Task: estimate the r2SCAN result for the 24 In atoms in amorphous InGaZnO4 (cooled at 3 K/ps) (defect-free, quenched sample 1) (remark: not checked against measurements; a learned potential made the glass).
Answer: width (standard deviation) of the distribution of initial-state 1s shifts over indium atoms 0.36 eV, most negative initial-state In 1s XPS chemical shift from the mean binding energy -0.51 eV and maximum initial-state In 1s binding-energy shift relative to the mean over these atoms 0.67 eV

Q: What does r2SCAN give for the 30 In atoms in amorphous InGaZnO_x (In/Ga/Zn molar ratio 5/1/6) (pristine structure from quench run 4) (remark: not checked against measurements; a learned potential made the glass)?
A: The width (standard deviation) of the distribution of initial-state 1s shifts over indium atoms is 0.28 eV, the most negative initial-state In 1s XPS chemical shift from the mean binding energy is -0.58 eV and the maximum initial-state In 1s binding-energy shift relative to the mean over these atoms is 0.60 eV.

Task: estimate the r2SCAN result for the 40 In atoms in amorphous InGaZnO_x (In/Ga/Zn molar ratio 5/1/3) (pristine structure from quench run 3) (remark: not checked against measurements; a learned potential made the glass).
Answer: width (standard deviation) of the distribution of initial-state 1s shifts over indium atoms 0.21 eV, most negative initial-state In 1s XPS chemical shift from the mean binding energy -0.52 eV and maximum initial-state In 1s binding-energy shift relative to the mean over these atoms 0.34 eV

Task: estimate the r2SCAN result for the 28 In atoms in amorphous InGaZnO_x (In/Ga/Zn molar ratio 2/1/2) (pristine structure from quench run 4) (remark: not checked against measurements; a learned potential made the glass).
Answer: width (standard deviation) of the distribution of initial-state 1s shifts over indium atoms 0.20 eV, most negative initial-state In 1s XPS chemical shift from the mean binding energy -0.39 eV and maximum initial-state In 1s binding-energy shift relative to the mean over these atoms 0.50 eV

Q: What does r2SCAN give for the 24 In atoms in amorphous InGaZnO_x (In/Ga/Zn molar ratio 2/1/3) (pristine structure from quench run 2) (remark: not checked against measurements; a learned potential made the glass)?
A: The width (standard deviation) of the distribution of initial-state 1s shifts over indium atoms is 0.29 eV, the most negative initial-state In 1s XPS chemical shift from the mean binding energy is -0.69 eV and the maximum initial-state In 1s binding-energy shift relative to the mean over these atoms is 0.43 eV.

Q: What does r2SCAN give for the 36 In atoms in amorphous InGaZnO_x (In/Ga/Zn molar ratio 2/1/1) (pristine structure from quench run 4) (remark: not checked against measurements; a learned potential made the glass)?
A: The width (standard deviation) of the distribution of initial-state 1s shifts over indium atoms is 0.32 eV, the most negative initial-state In 1s XPS chemical shift from the mean binding energy is -0.87 eV and the maximum initial-state In 1s binding-energy shift relative to the mean over these atoms is 0.64 eV.

Task: estimate the r2SCAN result for the 18 In atoms in amorphous In-Ga-Zn oxide (In:Ga:Zn = 1:1:2) (defect-free, quenched sample 2) (remark: not checked against measurements; a learned potential made the glass).
Answer: width (standard deviation) of the distribution of initial-state 1s shifts over indium atoms 0.27 eV, most negative initial-state In 1s XPS chemical shift from the mean binding energy -0.38 eV and maximum initial-state In 1s binding-energy shift relative to the mean over these atoms 0.48 eV

Task: estimate the r2SCAN result for the 72 In atoms in amorphous In₂O₃ (pristine structure from quench run 4) (remark: not checked against measurements; a learned potential made the glass).
Answer: width (standard deviation) of the distribution of initial-state 1s shifts over indium atoms 0.25 eV, most negative initial-state In 1s XPS chemical shift from the mean binding energy -0.61 eV and maximum initial-state In 1s binding-energy shift relative to the mean over these atoms 0.58 eV

Task: estimate the r2SCAN result for the 48 In atoms in a-InZnO (In:Zn = 2:1) (pristine structure from quench run 1) (remark: not checked against measurements; a learned potential made the glass).
Answer: width (standard deviation) of the distribution of initial-state 1s shifts over indium atoms 0.26 eV, most negative initial-state In 1s XPS chemical shift from the mean binding energy -0.51 eV and maximum initial-state In 1s binding-energy shift relative to the mean over these atoms 0.60 eV